Calculated properties

formula; space group; system; theory; remark; result
CoPt₈; I4/mmm; -; HSE06; -; "electronic density of states near the Fermi level (within about 0.2 eV) 0.601 states/eV per atom; spin polarization near EF -1.01 %; maximum local spin moment 2.522 μB"
HfS₄Sn; P3m1; +1.5% biaxial strain in the (0001) plane; MACE-MPA-0+D3(BJ) (machine-learned potential); -; "E_strained − E_unstrained 5.395 meV per atom; direction-averaged in-plane stress σip (positive for tension) 2.553 GPa"
GeRu₅; P2/m; +2% uniaxial strain along [010], other dimensions held; PBEsol; "doubtful: it relaxed to a cell whose proportions differ from the given one's by over 8%; without LO-TO splitting"; highest-frequency Γ mode without LO–TO splitting 241 cm-1
Zr2AlSb3; P-4m2; -; r2SCAN; -; "electronic density of states near the Fermi level (within about 0.2 eV) 0.337 states/eV per atom; Drude plasma energy ħω_p averaged over directions 3.757 eV; bare in-plane plasma frequency ωp,ab 4.466 eV; c-axis unscreened plasma energy 1.564 eV; ρ0λ averaged over transport directions 22.80 10⁻¹⁶ Ω m²; resistivity–mean free path product in the basal plane 16.14 10⁻¹⁶ Ω m²"
Hg₂LiS₂Se₂Tl; C2; -; PBEsol; -; "G_Hill 13.37 GPa; Hill-averaged Young's modulus 36.18 GPa; maximum zone-centre phonon frequency ω_max of the modelled cell 382.5 cm-1; ΔE_mix vs. I4̄2m LiHg₂TlS₄ and I4̄2m LiHg₂TlSe₄ 1.115 meV per atom; Voigt-Reuss-Hill Poisson ratio ν_VRH 0.353; polycrystalline P-wave velocity 2.968 km s⁻¹"
Be₂F₃I; Cm; -; HSE06+D3; -; "unit-cell parameter b 4.628 angstrom; mass density 2.774 g/cm³; mean NN distance 1.700 angstrom; interaxial angle β in the conventional cell 109.9 deg"
β-Ge₂Mo; -; +0.8% uniaxial strain along [001]; OFR2; -; "electronic density of states near the Fermi level (within about 0.2 eV) 0.221 states/eV per atom; average vF 3.943 10⁵ m/s; E_strained − E_unstrained 1.201 meV per atom; uniaxial stress (tension positive) 2.480 GPa"
MoNb; Imma; -; rev-vdW-DF2; doubtful: it includes the strain energy of another functional's geometry; heat of formation -0.12 eV atom⁻¹